Calculated properties

When the Hf_Ge–P_Ge pair in quartz-type GeO2 (charge 0, spin 1/2, about C1 symmetry, nucleus: Ge with 3 O at 1.77 to 1.79 Å, with the most spin) is calculated with DD-PBE0 on HSE06 geometries (remark: this charge is never the stable one; the isotropic part lacks core polarization), the isotropic component of the germanium-73 hyperfine tensor is -856 MHz and the ⁷³Ge axial hyperfine parameter b (defined by A∥ = a + 2b) is -20.7 MHz.
We ran r²SCAN on HSE06 geometries on Mg on Ge's site in diamond-cubic Ge [Fd-3m] (at the measured lattice, charge -1, spin 1/2, about Cs symmetry, nucleus: Ge with 4 Ge at 2.45 Å, 3.88 Å from the atom with the most spin, mean of 2 alike) (remark: not fully relaxed; probably depends on the cell's size; sensitive to the k-mesh; the isotropic part lacks core polarization) and found that its isotropic component of the germanium-73 hyperfine tensor is -3.38 MHz and its ⁷³Ge axial hyperfine parameter b (defined by A∥ = a + 2b) is -2.04 MHz.
We ran DD-PBE0 on HSE06 geometries on the Ge_Si–Cu_i pair in alpha-quartz SiO2 [#154] (charge 0, spin 1/2, about C1 symmetry, nucleus: Ge with 4 O at 1.76 to 2.09 Å and 1 Cu at 2.33 Å, part of the defect, 2.33 Å from the atom with the most spin) (remark: this charge is never the stable one; the isotropic part lacks core polarization) and found that its isotropic component of the germanium-73 hyperfine tensor is -469 MHz and its ⁷³Ge axial hyperfine parameter b (defined by A∥ = a + 2b) is -11.9 MHz.
When a Co_i center in zinc-blende Si0.5Ge0.5 (an ordered alloy, charge 0, spin 3/2, about Td symmetry, nucleus: Ge with 4 Si at 2.40 Å, 4.81 Å from the atom with the most spin, mean of 4 alike) is calculated with DD-PBE0 on HSE06 geometries (remark: the isotropic part lacks core polarization), the isotropic component of the germanium-73 hyperfine tensor is -3.04 MHz and the ⁷³Ge axial hyperfine parameter b (defined by A∥ = a + 2b) is -0.05 MHz.